Simulation summary

Task: estimate the evGW0@r²SCAN result for SrLa2TiO6 (R-3).
Answer: computed band gap 5.64 eV

Task: estimate the PBEsol+D3(BJ) result for monoclinic In₃Ga₂P₂Sb₃ (No. 5) (under biaxial strain of -0.8% in the (010) plane) (remark: doubtful: the gap is so narrow that the bands may be crossed or inverted).
Answer: computed band gap 0.07 eV

Task: estimate the HSE06 result for cubic Au₂TiAl (No. 225).
Answer: computed band gap 0.00 eV

Q: What does HSEsol give for tetragonal SiS₂ (No. 136)?
A: The computed band gap is 0.80 eV.

Task: estimate the HSE03 result for cubic Fr₂AgGaF₆ (No. 225) (under biaxial strain of +0.75% in the (111) plane).
Answer: computed band gap 4.57 eV

Q: What does HSE06 give for tetragonal HfNiAl₅ (No. 123)?
A: The computed band gap is 0.00 eV.

Q: What does mBEEF give for LaYCuZn (F-43m)?
A: The computed band gap is 0.00 eV.

Task: estimate the LDA result for tetragonal Zr₃TiCo₄Si₄ (No. 107).
Answer: computed band gap 0.00 eV

Task: estimate the HISS result for tetragonal BeZn₄S₅ (No. 119) (under biaxial strain of +2.4% in the (001) plane, other dimensions fixed).
Answer: computed band gap 4.11 eV

Task: estimate the HSE06+D3(BJ) result for orthorhombic SiS (No. 36).
Answer: computed band gap 0.66 eV

Q: What does r2SCAN give for CaHfN2 (P4/nmm)?
A: The computed band gap is 2.22 eV.

Task: estimate the HSE06 result for tetragonal HfGeSe₄ (No. 88) (+2.4% strain along the [100] axis, no transverse cell relaxation).
Answer: computed band gap 0.00 eV